Simulation summary

crystal & system & functional & remark & shortest interfacial Mo–B bond, adsorbate Mo to surface B [Å] & minimum Mo-Mo bond length between adsorbate and surface [Å] & shortest interfacial I–Mo bond, adsorbate I to surface Mo [Å] & shortest interfacial O–Mo bond, adsorbate O to surface Mo [Å] & shortest interfacial O–B bond, adsorbate O to surface B [Å] & longest Mo-I bond length in the adsorbate [Å] \\
\hline
MoO2I2 on B/Mo(321) at an B precoverage of 16.2 atoms/nm² & surface cell area 1.11 nm² & rev-vdW-DF2 & it may split as it lands; the search may have missed a lower arrangement of the layer & 2.14 & 2.64 & 2.91 & 2.00 & 1.41 & 3.01 \\